DFT results

## NaLa2CoZnB in P4/nmm
r²SCAN+rVV10 results
volumetric mass density: 5.16 g/cm3
energy relative to competing phases: 40 meV/atom
cohesion energy: 4.02 eV/atom
total density of states (TDOS) at EF: 0.69 per eV per atom

## In2Ta3S6 in #150
DFT (r2SCAN) results
volumetric mass density: 6.48 g/cm3
cohesion energy: 5.29 eV/atom
total density of states (TDOS) at EF: 0.236 per eV per atom

## K2B3C2N in C2
r²SCAN+rVV10 results
volumetric mass density: 1.43 g/cm3
energy relative to competing phases: 114 meV/atom
cohesion energy: 5.48 eV/atom
total density of states (TDOS) at EF: 0.24 per eV per atom

## W2OsN in #187
DFT (PBEsol) results
volumetric mass density: 19.11 g/cm3
energy relative to competing phases: -55 meV/atom
total density of states (TDOS) at EF: 0.39 per eV per atom

## Th3NpO8 in #217
DFT (r2SCAN) results
volumetric mass density: 10.25 g/cm3
energy relative to competing phases: 9 meV/atom
cohesion energy: 7.80 eV/atom

## AlAsO4 in P-1
DFT (r2SCAN) results
volumetric mass density: 4.09 g/cm3
energy relative to competing phases: 21 meV/atom
cohesion energy: 5.12 eV/atom
lab value: AlAsO4 (alarsite, P3121): density = 3.32 g/cm³

## Hg4Zr11N10 in #164
DFT (PBEsol) results
volumetric mass density: 9.42 g/cm3
energy relative to competing phases: 3 meV/atom
total density of states (TDOS) at EF: 0.33 per eV per atom

## Ti3SnC in Pm-3m
DFT (r2SCAN) results
volumetric mass density: 6.00 g/cm3
energy relative to competing phases: 63 meV/atom
cohesion energy: 5.63 eV/atom
total density of states (TDOS) at EF: 0.73 per eV per atom